Simulation summary

According to SCAN+rVV10, ZrGeC₂ [P3m1, trigonal] (remark: doubtful) has an electron effective mass of 0.35 electron masses.
According to OFR2, OsRuAs4 [P2/m] (remark: doubtful) has an electron effective mass of 0.35 electron masses.
According to GGA-PBEsol, the strontium cadmium tin oxide SrCdSn₂O₆ [R3, rhombohedral] has an electron effective mass of 0.22 electron masses.
At the r2SCAN+rVV10 level, scandium niobate [Cmc2₁, orthorhombic] shows an electron effective mass of 1.55 electron masses.
At the DFT-LDA level, the vanadium lead iodide VPb₂I₆ [C2/m, monoclinic] shows an electron effective mass of 1.19 electron masses.
According to DFT-LDA, intermetallic LiLuPtSn [F-43m, cubic] (remark: doubtful) has an electron effective mass of 1.23 electron masses.
According to r2SCAN+D3(BJ), AuNCO [Cmcm, orthorhombic] has an electron effective mass of 0.84 electron masses.
At the GGA-PBEsol level, ordered CuIn₀.₅Ga₀.₅O₂ [Pnnm, orthorhombic] shows an electron effective mass of 0.48 electron masses.